First-principles data

crystal  space group  system  functional  remark  magnetic moment [μ_B/atom]
intermetallic Mn3Fe4Co2Ni(110) slab  Pmmm, no. 47  4.0 Å film  DFT (PBEsol)  doubtful  1.70
CdCl2-type CoCl2  -  -  r²SCAN+SOC  -  1.00